We ran r2SCAN meta-GGA on a neutral Ti vacancy in ordered TiGe0.5Si1.5 (space group Pmmn, #59) (at the Ti-rich extreme) and found that its defect formation energy is 2.68 eV.
We ran r2SCAN meta-GGA on a neutral O vacancy in Ca2ScRhO6 (space group P21/c, #14) (at the O-rich extreme) and found that its defect formation energy is 2.57 eV.
When a neutral Co vacancy in CoPt2 (space group I4/mmm, #139) (at the Co-rich extreme) is calculated with r2SCAN meta-GGA, the defect formation energy is 1.58 eV.
When a neutral O vacancy in Pd2VO6 (space group P42/mnm, #136) (at the O-rich extreme) is calculated with r2SCAN meta-GGA, the defect formation energy is 1.37 eV.
When a neutral I vacancy in Cs8PdI6 (space group Fm-3m, #225) (at the I-rich extreme) is calculated with r2SCAN+rVV10, the defect formation energy is 3.66 eV.
When a neutral Cd vacancy in Li3Cd6In3Te4Se8 (space group P-4, #81) (at the Cd-rich extreme) is calculated with r2SCAN+rVV10, the defect formation energy is 3.50 eV.
We ran r2SCAN meta-GGA on a neutral N vacancy in Sr3BN3 (space group P4/mmm) (N-rich) and found that its defect formation energy is 2.56 eV.
We ran r2SCAN meta-GGA on a neutral O vacancy in Mn4Sc3HfTi8O24 (space group R3) (O-rich) and found that its defect formation energy is 6.04 eV.
When a neutral S vacancy in Sr10As2S7 (space group P21/c, #14) (at the S-rich extreme) is calculated with r2SCAN meta-GGA, the defect formation energy is 5.18 eV.
When a neutral Ni vacancy in NiGa2 (space group Immm, #71) (at the Ni-rich extreme) is calculated with r2SCAN meta-GGA, the defect formation energy is 1.08 eV.
We ran r2SCAN meta-GGA on a neutral O vacancy in CuAl5O9 (space group P-3, #147) (at the O-rich extreme) and found that its defect formation energy is 2.30 eV.
When a neutral S vacancy in CdSc2S4 thiospinel (at the S-rich extreme) is calculated with r2SCAN meta-GGA, the defect formation energy is 3.48 eV.
We ran r2SCAN meta-GGA on a neutral Rb vacancy in RbBa3Ir6O19 (space group R3, #146) (at the Rb-rich extreme) and found that its defect formation energy is 4.47 eV.
We ran r2SCAN+rVV10 on a neutral Ge vacancy in Be2CdGe5As2Te2 (space group P-4m2, #115) (at the Ge-rich extreme) and found that its defect formation energy is 2.66 eV.
When a neutral O vacancy in La3In5O12 (space group Ia-3d) (O-rich) is calculated with r2SCAN meta-GGA, the defect formation energy is 3.70 eV.
We ran r2SCAN meta-GGA on a neutral O vacancy in SiTeO5 (space group C2/c, #15) (at the O-rich extreme) and found that its defect formation energy is 2.72 eV.
When a neutral N vacancy in Be5TiN4 (space group Pmma, #51) (at the N-rich extreme) is calculated with r2SCAN meta-GGA, the defect formation energy is 4.94 eV.
We ran r2SCAN meta-GGA on a neutral O vacancy in Tl2ZrTeO6 (space group R3, #146) (at the O-rich extreme) and found that its defect formation energy is 2.98 eV.
We ran DFT (PBEsol) on a neutral In vacancy in Sm3IrIn5 (space group P-62m, #189) (at the In-rich extreme) and found that its defect formation energy is 1.72 eV.
When a neutral Nd vacancy in CaNd2Os3Si9 (space group Cmmm, #65) (at the Nd-rich extreme) is calculated with r2SCAN meta-GGA, the defect formation energy is 4.50 eV.
We ran r2SCAN+D4 on a neutral Se vacancy in β-GaSe (space group P63/mmc) (Se-rich) and found that its defect formation energy is 3.23 eV.
When a neutral N vacancy in CoMn3MoN5 (space group P63mc, #186) (at the N-rich extreme) is calculated with r2SCAN meta-GGA, the defect formation energy is 0.42 eV.
When a neutral Cu vacancy in CuAl2Sn2As5 (space group C2, #5) (at the Cu-rich extreme) is calculated with r2SCAN meta-GGA, the defect formation energy is 0.96 eV.
We ran r2SCAN meta-GGA on a neutral Hf vacancy in Hf2ON2 (space group P1, #1) (at the Hf-rich extreme) and found that its defect formation energy is 9.66 eV.
We ran r2SCAN meta-GGA on a neutral Co vacancy in Hf12Co15Al32 (space group P4/mmm, #123) (at the Co-rich extreme) and found that its defect formation energy is 0.55 eV.
We ran r2SCANh on a neutral O vacancy in MgHfGe3O9 (space group R-3, #148) (at the O-rich extreme) and found that its defect formation energy is 5.46 eV.
When a neutral Mo vacancy in vanadyl molybdate (space group P4/n, #85) (at the Mo-rich extreme) is calculated with r2SCAN+rVV10, the defect formation energy is 7.34 eV.
When a neutral O vacancy in Ni3Th9O16 (space group P-3m1, #164) (at the O-rich extreme) is calculated with r2SCAN meta-GGA, the defect formation energy is 6.07 eV.
We ran r2SCAN meta-GGA on a neutral Al vacancy in HfAl4C4 (space group P3m1, #156) (at the Al-rich extreme) and found that its defect formation energy is 1.19 eV.
We ran r2SCAN meta-GGA on a neutral N vacancy in Nb4N5 (space group I4/m) (N-rich) and found that its defect formation energy is 2.44 eV.
We ran r2SCAN meta-GGA on a neutral S vacancy in K2Pd3S4 (space group Fmmm, #69) (at the S-rich extreme) and found that its defect formation energy is 2.04 eV.
We ran r2SCAN meta-GGA on a neutral Ni vacancy in HfNiPd2 (space group P63/mmc, #194) (at the Ni-rich extreme) and found that its defect formation energy is 1.66 eV.